Simulation summary

crystal & symmetry & system & method & remark & result \\
\hline
Cl5K2OW & I4mm & - & DFT (PBEsol) & without LO-TO splitting & highest phonon wavenumber at q = 0 (without LO–TO splitting) 949 cm⁻¹ \\
MgLa2HfO6 & R-3 & - & HSE06 hybrid DFT & - & computed bandgap energy 6.31 eV \\
Hf5TiS6 & P-62m & +2% biaxial strain in the (0001) plane & r2SCAN meta-GGA & - & a 5.970 Å; c-axis length 6.709 Å; density 9.084 g/cm³; mean NN distance 2.588 Å; minimum distance from S to its nearest neighbors 2.573 Å; maximum distance from S to its first-shell neighbors 2.624 Å \\
Re3S3SeTe2 & Cm & - & DFT (PBEsol) & - & electronic density of states near the Fermi level (within about 0.2 eV) 0.233 states/eV per atom; spin polarisation in the vicinity of the Fermi level 18.58 %; highest spin magnetic moment among all atomic sites 0.481 μB \\
calcium nickel germanide CaNiGe & P4/nmm & - & OFR2 & - & formation energy per atom -0.56 eV/atom \\
intermetallic Y3Pt2NiGa3 & P-62m & - & PET-OMat-S (machine-learned potential) & - & formation energy per atom -0.96 eV/atom \\
rubidium gold iodide Rb3AuI2 & Immm & - & DFT-LDA & - & conduction-band effective mass 0.66 m₀ \\
S2Te4Ti3 & P3m1 & - & r2SCAN+rVV10 & - & cell volume per atom 24.8 Å3/atom \\
intermetallic In2CuAu & Amm2 & - & DFT (PBEsol) & doubtful: the k-mesh, or the interpolation on it, may be too coarse & a 3.283 Å; unit-cell parameter b 3.144 Å; c-axis length 14.92 Å \\
magnesium silver lead sulfide MgAg2PbS4 & P-42m & - & r2SCAN meta-GGA & - & electronic density of states near the Fermi level (within about 0.2 eV) 0.180 states/eV per atom \\
HgZn2SSe2 & P3m1 & - & DFT (PBEsol) & - & G_Hill 22.56 GPa; Hill-averaged Young's modulus 60.33 GPa; second-order elastic constant C11 92.03 GPa; second-order elastic constant C12 42.71 GPa; second-order elastic constant C13 42.81 GPa; second-order elastic constant C33 117.2 GPa \\
HfNSTi & R3m & - & MACE-MPA-0 (machine-learned potential) & - & G_Hill 96.91 GPa; Hill-averaged Young's modulus 243.8 GPa; second-order elastic constant C11 301.2 GPa; second-order elastic constant C12 95.69 GPa; second-order elastic constant C13 109.3 GPa; second-order elastic constant C33 277.8 GPa \\